Q: What does DFT-LDA give for zinc-blende FeN (F-43m)?
A: The density of electronic states g(E) within roughly 0.2 eV on either side of the Fermi level is 0.659 states/eV per atom and the mean Fermi velocity ⟨vF⟩ is 3.668 10⁵ m/s.